First-principles data

Compound, Theory, ΔE relative to P3m1 [meV/atom]
B1 CSi, MACE-MPA-0 (machine-learned potential), 766.0